crystal; symmetry; theory; plasma frequency [eV]; rms Fermi velocity [×10⁵ m/s]; resistivity times mean free path [×10⁻¹⁶ Ω m²]; lowest plasma frequency [eV]; highest plasma frequency [eV]; resistivity times mean free path along best axis [×10⁻¹⁶ Ω m²]
Ba2RhZn4; I4/mmm; r²SCAN; 2.48; 3.28; 28.8; 2.31; 2.78; 26.7